First-principles data

According to r2SCAN+rVV10 with HSE06 band edges, a substitutional Fe impurity at the K site (Fe(K)) in Cs1 K2 Sb1 [Fm3̄m, no. 225] has a unpaired electrons (charge +1) of 4 and a unpaired electrons (charge -1) of 4.
According to r2SCAN+rVV10 with HSE06 band edges, F on Se's site in Li2In2SiSe6 [Cc] (site 4a at 0.46 0.25 0.3) has a unpaired electrons (charge +1) of 0.00, a unpaired electrons (charge 0) of 1 and a unpaired electrons (charge -1) of 0.00.
According to r2SCAN with HSE06 band edges, H at an interstitial site (Hᵢ) in Al3 Ga1 N4 [Pmn2₁, no. 31] (growth conditions most conducive to defect formation) has a formation energy with Fermi level in mid gap of 2.36 eV.
At the r2SCAN+rVV10 with HSE06 band edges level, a Se antisite on the Zn site (Se(Zn)) in Cd4 Se5 Zn1 [R3m, no. 160] shows a zero phonon line (electron capture at charge +1) of 1.28 eV, a relaxation energy (electron capture at charge +1) of 0.53 eV, a mean phonon energy (electron capture at charge +1) of 18 meV, a lower bound on the Huang Rhys factor (electron capture at charge +1) of 29.8, a classical barrier to nonradiative capture (electron capture at charge +1) of 0.26 eV and an emission peak if radiative (electron capture at charge +1) of 0.75 eV.
At the r2SCAN+rVV10 level, a (001)-oriented surface of Cu2 Ge1 Mg1 Te4 [I4̄2m, no. 121] (terminated by a half-occupied layer of Cu over 2 Te) shows a tensile surface stress averaged over directions of 0.1 N/m.
At the r2SCAN level, a (001)-oriented surface of Au1 Pt2 Sc3 [P4/mmm, no. 123] (terminated by a half-occupied layer of Au over Sc) shows an outer atoms move out from slab middle (Au) of -0.16 Å.
At the r2SCAN+rVV10 with HSE06 band edges level, Th on Ba's site in BaThBr6 [Pmma] (in the growth that favours it most) (remark: further charges may be stable) shows a formation energy with Fermi level in mid gap of -2.43 eV.
At the HSE06 level, the Sc–F complex (Sc(Si)–Fᵢ) in 4H-SiC (remark: shallow levels aren't counted) shows a highest stable charge of 1 e and a lowest stable charge of -2 e.